Compound & Space group & Method & Formation enthalpy [eV per atom] \\
\hline
Pt₃B₁₂S₈ & No. 166 & r²SCAN & -0.32 \\